Calculated properties

crystal  case  theory  remark  log10 of the net turnover frequency in s⁻¹ at 150 °C, neglecting competing reactions  log10 of the net turnover frequency in s⁻¹ at 250 °C, neglecting competing reactions  log10 of the net turnover frequency in s⁻¹ at 350 °C, neglecting competing reactions
methylated a-SiO<sub>2</sub> slab modeling SiOCH, bearing 2.8 Si-CH<sub>3</sub> groups and 1.4 OH groups per nm²  reaction O-H* + Ru(tmm)(CO)3 → O-Ru(CO)3(tmm·H)* (Ru(tmm)(CO)3 = tricarbonyl(trimethylenemethane)ruthenium) at a full inhibitor layer of HCOOH (bound by HCOOH + OH* → CHO2* + H2O; 1.4 per nm²), less one molecule per cell,, 1.45 nm² supercell, gas pressure 10 Pa  transition-state theory on optB88-vdW//r2SCAN+rVV10  not checked against measurements; one patch of a glass that a learned potential made; the product can fall back, so it assumes a further step that takes 1 s; the slab may have a lower form; with estimated vibrations  -25.7  -23.5  -21.9